Relaxed structures from a DFT study of Nb on W's site next to a vacancy of S in WS2 (P63/mmc); 2H polytype, at the measured lattice

They can include metastable forms, forms that only their symmetry keeps from distorting, and reference structures, such as a clean host or a free molecule. Many lattices were held, and may come from another functional. Learned potentials proposed many of the starting structures, and made any amorphous part.

A supercell with the defect (1 Nb, 79 S and 39 W atoms, charge -1), relaxed in r2SCAN:
119
Lattice="6.306 -10.9223 0 3.153 0 12.323 -11.0355 -8.1917 0" pbc="T T T"
S -3.154 -18.204 1.515
S -4.731 -15.474 1.514
S -1.578 -15.474 1.513
S -6.306 -12.743 1.512
S -3.155 -12.743 1.513
S -0.001 -12.743 1.513
S 3.153 -12.743 1.516
S -7.884 -10.011 1.513
S -4.731 -10.012 1.514
S -1.577 -10.012 1.515
S 1.577 -10.012 1.515
S 4.73 -10.012 1.516
S -6.307 -7.282 1.514
S -3.154 -7.282 1.516
S 0 -7.282 1.517
S 3.153 -7.282 1.516
S -4.729 -4.552 1.515
S -1.577 -4.552 1.518
S 1.576 -4.552 1.515
S -0.001 -1.82 1.516
W -4.73 -17.293 3.083
W -1.577 -17.294 3.081
W -6.307 -14.562 3.082
W -3.154 -14.563 3.081
W -0.001 -14.563 3.08
W -7.882 -11.832 3.078
W -4.731 -11.833 3.081
W -1.578 -11.833 3.081
W 1.577 -11.832 3.081
W 4.73 -11.832 3.083
W -9.459 -9.102 3.083
W -6.307 -9.103 3.082
W -3.154 -9.103 3.082
W 0 -9.102 3.083
W 3.153 -9.101 3.083
W -4.73 -6.372 3.082
W -1.577 -6.372 3.084
W 1.578 -6.37 3.083
W -3.153 -3.641 3.083
W 0.001 -3.641 3.083
S -3.153 -18.204 4.649
S -4.73 -15.472 4.649
S -1.577 -15.473 4.647
S -6.31 -12.74 4.649
S -3.155 -12.742 4.648
S -0.001 -12.743 4.647
S 3.153 -12.742 4.649
S -7.883 -10.016 4.649
S -4.731 -10.014 4.649
S -1.577 -10.013 4.648
S 1.577 -10.012 4.649
S 4.73 -10.012 4.65
S -6.307 -7.283 4.649
S -3.154 -7.283 4.65
S -4.73 -4.551 4.648
S 0.001 -7.281 4.65
S 3.154 -7.28 4.65
S -1.575 -4.55 4.651
S 1.581 -4.548 4.65
S 0.001 -1.821 4.65
S -1.576 -17.301 7.653
S -3.164 -14.558 7.655
S 0.006 -14.562 7.652
S 3.18 -14.561 7.659
S -4.823 -11.839 7.694
S -1.591 -11.829 7.657
S 1.582 -11.827 7.663
S 4.745 -11.838 7.675
S -6.302 -9.138 7.66
S -3.159 -9.113 7.667
S 0.012 -9.09 7.664
S 3.158 -9.082 7.68
S 6.298 -9.095 7.661
S -4.722 -6.375 7.654
S -1.56 -6.368 7.66
S 1.628 -6.313 7.692
S 4.683 -6.313 7.69
S 0.101 -3.647 7.698
S 1.576 -0.943 7.663
W -1.576 -15.474 9.214
W 1.589 -15.473 9.216
W -3.17 -12.743 9.224
W -0.003 -12.741 9.219
W 3.159 -12.743 9.229
W -4.739 -10.023 9.243
W -1.572 -10.01 9.225
W 1.58 -10.008 9.233
W 4.734 -10.01 9.234
W 7.883 -10.012 9.221
W -6.303 -7.285 9.218
W -3.146 -7.282 9.222
W 0.014 -7.271 9.231
W 6.298 -7.271 9.226
W -1.551 -4.552 9.229
W 0.017 -1.831 9.247
W 3.157 -7.264 9.262
W 1.651 -4.541 9.303
W 4.663 -4.541 9.301
Nb 3.156 -1.891 9.264
S -1.572 -17.294 10.778
S -3.149 -14.563 10.782
S 0.004 -14.566 10.779
S 3.165 -14.568 10.788
S -4.74 -11.846 10.813
S -1.581 -11.835 10.785
S 1.574 -11.836 10.791
S 4.731 -11.834 10.799
S -6.297 -9.087 10.819
S -3.146 -9.101 10.792
S 0.002 -9.098 10.794
S 3.158 -9.108 10.807
S 6.314 -9.094 10.791
S -4.726 -6.369 10.782
S -1.571 -6.37 10.788
S 1.571 -6.364 10.83
S 4.746 -6.364 10.828
S 0.021 -3.655 10.817
S 1.578 -0.894 10.821
S 3.158 -3.663 10.911
